Computed values

Formula & Theory & Remark & Result \\
\hline
Pm-3m HfIr3(100) on P-3m1 ZrSe2(0001) & r2SCAN+rVV10 with HSE06 band edges & this method failed a lab check: a barrier's change between two metals on one substrate & barrier height Φ$_{Bn}$ 0.15 eV; barrier height Φ$_{Bp}$ 0.69 eV \\
Fm-3m Cs2GeF6(110) on Pnma LaYO3(001) & r2SCAN+rVV10 & - & ideal work of separation (W$_{sep}$) 0.54 J/m^2; shortest nearest-neighbour distance across the interface 2.55 Å; potential step due to the interface dipole -1.53 eV \\
LaPt5 on SiGe(110) & r2SCAN with HSE06 band edges & this method failed its lab check & barrier height Φ$_{Bn}$ 0.77 eV; barrier height Φ$_{Bp}$ 0.27 eV \\
Sr$_{2}$TiO$_{4}$(001) on top of MoSe$_{2}$(0001) & r2SCAN+rVV10 with HSE06 band edges & - & valence band offset E$_{v}$(Sr$_{2}$TiO$_{4}$) − E$_{v}$(MoSe$_{2}$) -0.20 eV; conduction band offset E$_{c}$(Sr$_{2}$TiO$_{4}$) − E$_{c}$(MoSe$_{2}$) 1.94 eV \\